crystal & case & theory & remark & result \\
\hline
O-precovered Ru(0001) (0.25 ML, hcp sites, 2×2) & Cl atom (bonded to 3 Ru of the surface) of adsorbed atomic Cl, adsorption density 0.99 nm⁻² & PBEsol ΔSCF on r²SCAN+rVV10 geometries & - & chlorine 2p3/2 electron binding energy below the Fermi level after calibration against a single experimental peak 198.81 eV \\
Cu(111) (clean surface) & Cl atom (bonded to 3 Cu of the surface) of the adsorbed product of the step MoO2Cl2 → MoO2Cl* + Cl*, adsorption density 1.14 nm⁻² & PBEsol ΔSCF on r²SCAN+rVV10 geometries & its lab check passed, but had no case like this; the product may have lower forms & chlorine 2p3/2 electron binding energy below the Fermi level after calibration against a single experimental peak 198.38 eV \\
2×1-reconstructed Si(100) slab with both atoms of every dimer singly F-terminated & Cl atom (in BCl2; bonded to B; one of 2 alike) of reacted BCl3 (split into BCl2F (with F from the slab, with no bond to the surface) and Cl (on Si)), adsorption density 0.85 nm⁻² & HSE06 ΔSCF on r²SCAN+rVV10 geometries & its lab check passed, but had no case like this; other products may be lower & EB(Cl 2p3/2) (adsorbate-free surface E_vac = 0, calibrated to one experimental line) 206.12 eV \\
a-HfO2 with OH coverage of 6.7 nm⁻² & Cl atom (bonded to Zr, and to Hf of the surface; Cl-Zr 2.57 Å, Cl-surface Hf 2.62 Å) of intact adsorbed ZrCl4, adsorption density 0.84 nm⁻² & r²SCAN ΔSCF on r²SCAN+rVV10 geometries & its lab check passed, but had no case like this; one small patch, and a learned potential made the glass; a bond of the surface opens & EB(Cl 2p3/2) (adsorbate-free surface E_vac = 0, calibrated to one experimental line) 203.37 eV \\
hydroxyl-covered (0001) face of alpha-Al2O3 bearing 15.3 bridged OH groups per square nanometre & Cl atom (in Cl5Si2; bonded to Si; accepting an H bond from O; Cl-Si 2.10 Å; one of 2 alike) of the adsorbed product of the step O-H* + Si2Cl6 → O-Si(SiCl3)Cl2* + HCl (SiCl3 = trichlorosilyl), adsorption density 0.73 nm⁻² & HSE06 ΔSCF on r²SCAN+rVV10 geometries & its lab check passed, but had no case like this; the product may have lower forms & EB(Cl 2p3/2) (adsorbate-free surface E_vac = 0, calibrated to one experimental line) 203.30 eV \\
a-SiO2 with F coverage of 4.1 nm⁻² & Cl atom (bonded to Si of the surface) of reacted MoOCl4 (split into Cl3MoO (on O) and Cl (on Si)), adsorption density 0.69 nm⁻² & HSE06 ΔSCF on r²SCAN+rVV10 geometries & its lab check passed, but had no case like this; one small patch, and a learned potential made the glass; the surface is metastable, as it has a lower form; other products may be lower & EB(Cl 2p3/2) (adsorbate-free surface E_vac = 0, calibrated to one experimental line) 206.07 eV \\
bare Ir(111) & Cl atom (in Cl2Si; bonded to Si) of reacted Si2Cl6 (split into Cl2Si (on Ir), Cl3Si (on Ir) and Cl (on Ir)), coverage 0.98 per nm² & PBEsol ΔSCF on r²SCAN+rVV10 geometries & its lab check passed, but had no case like this; other products may be lower & chlorine 2p3/2 electron binding energy below the Fermi level after calibration against a single experimental peak 198.85 eV \\
bare (0001) face of beta-Si3N4 & Cl atom (bonded to Al) of intact adsorbed AlCl3, adsorption density 0.67 nm⁻² & r²SCAN ΔSCF on r²SCAN+rVV10 geometries & its lab check passed, but had no case like this; the surface is metastable, as it has a lower form; at best metastable, as a reacted form is lower & EB(Cl 2p3/2) (adsorbate-free surface E_vac = 0, calibrated to one experimental line) 205.46 eV \\